DFT results

[r2SCAN+rVV10] slab model of the orthorhombic Pca21 HfO₂ (001) surface (free-standing, 6 cation layers), [001] polar axis, fluorine replacing oxygen 2 for 1, 1 O replaced per 26 Å² on each face, face polarity from the unrelaxed cut (remark: not checked against measurements; the film left that phase as it relaxed, and what it became depends on the search): ⟨M–F⟩ bond length of 2-coordinated F at the negative polar (P⁻) termination = 2.11 Å, mean Bader charge on F atoms coordinated to 2 cations on the negatively poled surface = -0.75 e, ⟨M–O⟩ bond length of 2-coordinated O at the negative polar (P⁻) termination = 1.95 Å, mean Bader charge on O atoms coordinated to 2 cations on the negatively poled surface = -1.18 e, ⟨M–O⟩ bond length of 3-coordinated O at the negative polar (P⁻) termination = 2.09 Å, mean Bader charge on O atoms coordinated to 3 cations on the negatively poled surface = -1.31 e